Calculated properties

* Li₂NiHfO₄ [P2/c, No. 13], temperature: 300: Boltzmann equation in PET-OMat, on a structure that the potential relaxed and DFT didn't phonon ⟨Γ/ω⟩ at 300 K (MLIP, BTE) 8.65 %
* CsInTe₂ [C2/c, No. 15], temperature: 300: Boltzmann equation in PET-MAD, on a structure that the potential relaxed and DFT didn't phonon ⟨Γ/ω⟩ at 300 K (MLIP, BTE) 18.11 %
* Heusler Ru₂ZrSn, temperature: 300: Boltzmann equation in PET-MAD, on a structure that the potential relaxed and DFT didn't phonon ⟨Γ/ω⟩ at 300 K (MLIP, BTE) 0.19 %, relative coherence contribution to the lattice thermal conductivity at 300 K (BTE, machine-learned potential) 0.51 %, proportion of heat-carrying phonon scattering due to 4-phonon interactions at 300 K (Peierls-Boltzmann equation, machine-learning force field) 7.7 %, phonon mean-free-path at a normalised accumulated thermal conductivity of 0.5 at 300 K (Peierls–Boltzmann equation, ML interatomic potential) 47.2 nm
* Na₆PbBr₂Cl₆ [Fm3̄m, No. 225], temperature: 300: Boltzmann equation in PET-MAD, on a structure that the potential relaxed and DFT didn't phonon ⟨Γ/ω⟩ at 300 K (MLIP, BTE) 10.52 %
* Rb₂Mn₃Te₄ [Ibam, No. 72], temperature: 300: Boltzmann equation in PET-OMat, on a structure that the potential relaxed and DFT didn't phonon ⟨Γ/ω⟩ at 300 K (MLIP, BTE) 4.20 %, relative coherence contribution to the lattice thermal conductivity at 300 K (BTE, machine-learned potential) 21.00 %, proportion of heat-carrying phonon scattering due to 4-phonon interactions at 300 K (Peierls-Boltzmann equation, machine-learning force field) 24.0 %, phonon mean-free-path at a normalised accumulated thermal conductivity of 0.5 at 300 K (Peierls–Boltzmann equation, ML interatomic potential) 7.1 nm
* RbReO₄ [I4₁/a, No. 88], temperature: 300: Boltzmann equation in PET-MAD, on a structure that the potential relaxed and DFT didn't phonon ⟨Γ/ω⟩ at 300 K (MLIP, BTE) 14.59 %
* CuO [P4₂/m, No. 84], temperature: 300, grain: 50: Boltzmann equation in PET-OMat, on a structure that the potential relaxed and DFT didn't phonon ⟨Γ/ω⟩ at 300 K (MLIP, BTE) 1.84 %, relative coherence contribution to the lattice thermal conductivity at 300 K (BTE, machine-learned potential) 5.06 %, proportion of heat-carrying phonon scattering due to 4-phonon interactions at 300 K (Peierls-Boltzmann equation, machine-learning force field) 5.0 %, phonon mean-free-path at a normalised accumulated thermal conductivity of 0.5 at 300 K (Peierls–Boltzmann equation, ML interatomic potential) 31.9 nm
* K3VO4 [Pnma], temperature: 300: Boltzmann equation in PET-MAD, on a structure that the potential relaxed and DFT didn't phonon ⟨Γ/ω⟩ at 300 K (MLIP, BTE) 12.27 %